Compound & System & Theory & Remark & Result \\
\hline
V_O defect in the interface region of SiO2 on Si(001) & 0.1 Å into the Si from interface 1, total charge 0, reaction: Si-Si + HF → Si-F + H-Si & RPBE & one path at one site in one model; not checked against measurements & forward barrier height 1.67 eV; reverse barrier 1.69 eV; ΔE = E_final − E_initial -0.02 eV \\
a Ge dangling bond (backed by two Si and one Ge) near the interface of SiO2 on relaxed Si0.75Ge0.25(001) & 1.4 Å into the Si0.75Ge0.25 from interface 1, total charge +1, reaction: Ge-H + H in a bond of the channel → bare Ge + H2 & r2SCAN meta-GGA & one path at one site in one model; the reactants have a lower arrangement; the same calculation in HSE06 missed its lab check & forward barrier height 0.74 eV; ΔE = E_final − E_initial -0.04 eV \\
an As dangling bond (backed by one As, one Ga and one In) near the interface of Al2O3 on As-terminated In0.5Ga0.5As(001) & 1.4 Å into the In0.5Ga0.5As from interface 2, the lower As-terminated (001) face of In0.5Ga0.5As against Al2O3, total charge 0, reaction: among the atoms of As• + H2S, a step that forms As-S & HISS & one path at one site in one model; a more direct path may be much lower; the start was held apart, and is no minimum; a doubtful saddle; no saddle lies above both ends; not checked against measurements & forward barrier height 0.00 eV \\
an N dangling bond (backed by three Ga) near the interface of Al2SiO5 on GaN(0001) & 1.1 Å into the GaN from interface 2, the N face, (000-1), of GaN against Al2SiO5, total charge +1, reaction: among the atoms of N-H + H on an anion, a step that breaks N-H and O-H and forms N-H and O-H & HISS & one path at one site in one model; a more direct path may be much lower; more than one step, with one saddle converged; the reactants have a lower arrangement; not checked against measurements & forward barrier height 1.92 eV \\
unsaturated bond on a Ge atom bonded to three other Ge atoms, close to the interface of GeO2 on Ge(001) & 0.9 Å into the Ge from interface 1, total charge 0, reaction: Ge-H + HCl → Ge-Cl + H2 & HSE06 hybrid DFT & one path at one site in one model; not checked against measurements & forward barrier height 1.72 eV; reverse barrier 1.15 eV; ΔE = E_final − E_initial 0.57 eV \\